Calculated properties

Calculations on the SmRu2Ge2 (103) surface (I4/mmm) (terminated by Ru over Ge) with DFT (r2SCAN) yield a surface energy of 1.54 J/m2. With DFT (r2SCAN), we obtain for the (10-14) surface of Ti3Al4C6 (R-3m) (ending in half a plane of Ti over Al and 2 C) a surface energy of 1.92 J/m2. Calculations on the InSbS3 (101) surface (Pnma) (terminated by Sb over S and S) with r2SCAN+rVV10 yield a surface energy of 0.42 J/m2. Calculations on the PdPt3Cu2 (10-10) surface (P-3m1) (terminated by Pt (out of PtCu) over Cu (out of PtCu) and PdPt) with DFT (r2SCAN) yield a surface energy of 1.94 J/m2. Calculations on the gallium iodate (10-10) surface (P6_3) (terminated by O over O, I and O) with DFT (r2SCAN) yield a surface energy of 0.45 J/m2. Calculations on the ordered CdTe0.75Se0.25 (11-20) surface (R3m) (terminated by Cd4Te3Se over Cd4Te3Se) with r2SCAN+rVV10 yield a surface energy of 0.37 J/m2. Calculations on the ThSi2-type yttrium disilicide (103) surface (terminated by Si over YSi) with DFT (r2SCAN) yield a surface energy of 0.68 J/m2. With r2SCAN+rVV10, we obtain for the ordered Mg0.5Cd0.5Te (010) surface (Amm2) (terminated by half a plane of CdTe over MgTe) a surface energy of 0.36 J/m2. Calculations on the (110) surface of CsCu2Br3 (Cmcm) (ending in Br over Cs) with r2SCAN+rVV10 yield a surface energy of 0.21 J/m2. With DFT (r2SCAN), we obtain for the YCo2AsN (001) surface (Cmcm) (terminated by half a plane of YAs over Co) a surface energy of 1.59 J/m2. With DFT (r2SCAN), we obtain for the bismuth indate (001) surface (Pnma) (terminated by 2 O over O) a surface energy of 0.91 J/m2. With DFT (r2SCAN), we obtain for the (111) surface of TiNb4 (Fmmm) (ending in Nb over Nb and Ti) a surface energy of 2.38 J/m2. Calculations on the (10-12) surface of BaCaMgF6 (P-31c) (ending in F over 2 F) with DFT (r2SCAN) yield a surface energy of 0.49 J/m2. With r2SCAN+rVV10, we obtain for the (100) surface of AgMgSn2Te4 (P2/m) (ending in half a plane of Sn over 2 Te) a surface energy of 0.52 J/m2. With DFT (r2SCAN), we obtain for the ordered Hf0.8Ti0.2N (100) surface (I4/m) (terminated by HfN over HfN and TiN) a surface energy of 2.14 J/m2. Calculations on the YAlGe (010) surface (Cmcm) (terminated by half a plane of Al over Ge) with DFT (r2SCAN) yield a surface energy of 1.33 J/m2. With DFT (r2SCAN), we obtain for the (101) surface of U2PtC2 (I4/mmm) (ending in U over C) a surface energy of 1.90 J/m2. With r2SCAN+rVV10, we obtain for the copper(II) triflate (111) surface (P-1) (terminated by CS over OF) a surface energy of 0.13 J/m2. With DFT (r2SCAN), we obtain for the Sr8Al7 (110) surface (P2_13) (terminated by Sr (out of SrAl) over Sr, Al (out of SrAl) and Sr) a surface energy of 0.67 J/m2. With DFT (r2SCAN), we obtain for the (01-14) surface of TlAl(SO4)2 (P-3m1) (ending in 2 O over O) a surface energy of 1.11 J/m2. With DFT (r2SCAN), we obtain for the Ca3Ir(CN)3 (10-10) surface (P6_3/m) (terminated by N over Ca) a surface energy of 0.62 J/m2. Calculations on the CsCl-type SmCd (111) surface (terminated by half a plane of Cd over Sm) with DFT (r2SCAN) yield a surface energy of 1.07 J/m2. Calculations on the (111) surface of Sr2CrReO6 (Fm-3m) (ending in half a plane of Cr over SrO3) with DFT (r2SCAN) yield a surface energy of 1.68 J/m2. Calculations on the glaserite-type K3HoV2O8 (01-12) surface (terminated by O over KO) with DFT (r2SCAN) yield a surface energy of 0.52 J/m2. Calculations on the Ba2Pd3AgIn4 (112) surface (P-4m2) (terminated by PdIn over Ba2PdAgIn2) with DFT (r2SCAN) yield a surface energy of 0.73 J/m2. Calculations on the (10-12) surface of LaNiSb (P63/mmc) (ending in NiSb over 2 La) with DFT (r2SCAN) yield a surface energy of 0.88 J/m2. Calculations on the ordered Sc3.5Ga1.5N (110) surface (Cmmm) (terminated by half a plane of Ga over Sc and Ga) with DFT (r2SCAN) yield a surface energy of 1.49 J/m2. With DFT (r2SCAN), we obtain for the Ni3In2S2 (0001) surface (R-3m) (terminated by half a plane of In over S) a surface energy of 0.59 J/m2. With r2SCAN+U, we obtain for the FeCrO3 (01-12) surface (R-3) (terminated by 2 O over Fe) a surface energy of 1.48 J/m2. Calculations on the AgCrHfS4 (101) surface (Imma) (terminated by half a plane of Cr over Ag) with DFT (r2SCAN) yield a surface energy of 0.70 J/m2. Calculations on the spinel Dy2CdS4 (111) surface (terminated by half a plane of Dy over Cd) with r2SCAN+rVV10 yield a surface energy of 0.91 J/m2. Calculations on the columbite calcium metaniobate (100) surface (terminated by O over Nb) with DFT (r2SCAN) yield a surface energy of 1.51 J/m2.